Simulation summary

formula  symmetry  theory  volume-normalized absorption cross section of a small nanosphere in water (400–700 nm) [μm²/μm³]  volume-normalized absorption cross section of a small nanosphere in water (700–1350 nm) [μm²/μm³]
orthorhombic ZnIrMg$_{2}$  Cmcm, No. 63  DFT-r2SCAN  17  6.6
orthorhombic AuY$_{2}$As  Cmcm, No. 63  DFT-r2SCAN  17  9.0
NbCoRuGa  F-43m  DFT-r2SCAN  5.8  3.0
hexagonal Al$_{2}$Ga$_{4}$Sr$_{3}$  P$\bar{6}$m2, No. 187  DFT-r2SCAN  16  5.4
triclinic RuNi$_{2}$Se$_{4}$  P$\bar{1}$, No. 2  DFT-r2SCAN  17  5.5
YTiP2  R-3m  DFT-r2SCAN  14  9.2
cubic Ni$_{2}$CuTe$_{4}$  Fd$\bar{3}$m, No. 227  DFT-r2SCAN  26  6.7
Sc6MgSn  P4/mmm  DFT-r2SCAN  23  6.5
TaRuRhIn  F-43m  DFT-r2SCAN  6.6  3.6
cubic Sn$_{3}$Eu  Pm$\bar{3}$m, No. 221  DFT-r2SCAN  10  2.2
orthorhombic InAg$_{2}$Sr  Pnma, No. 62  DFT-r2SCAN  20  4.4
triclinic AlCu$_{5}$Pd$_{4}$  P$\bar{1}$, No. 2  DFT-r2SCAN  20  4.8
orthorhombic Bi$_{3}$Zr$_{12}$Hf  Pmmm, No. 47  DFT-r2SCAN  16  5.1
orthorhombic Mo$_{2}$W  Cmmm, No. 65  DFT-r2SCAN  9.2  4.8
Co3Pt5  P4/mmm  DFT-r2SCAN  13  3.0
orthorhombic InPtBa$_{2}$  Amm2, No. 38  DFT-r2SCAN  24  8.6
orthorhombic MoTiSi  Pnma, No. 62  DFT-r2SCAN  11  4.4
tetragonal Au$_{9}$AgPt$_{2}$  P4/mmm, No. 123  DFT-r2SCAN  22  4.4
orthorhombic Pt$_{3}$RhB  Immm, No. 71  DFT-r2SCAN  20  3.2
orthorhombic Rh$_{2}$Co$_{3}$  Immm, No. 71  DFT-r2SCAN  11  3.6
rhombohedral Al$_{15}$YEr$_{4}$  R$\bar{3}$m, No. 166  DFT-r2SCAN  10  4.0
monoclinic Sn$_{3}$AlBa$_{2}$  Cm, No. 8  DFT-r2SCAN  11  4.7
hexagonal GaZnY  P6$_{3}$/mmc, No. 194  DFT-r2SCAN  20  6.1
V6W5Al  Cmmm  DFT-r2SCAN  11  3.3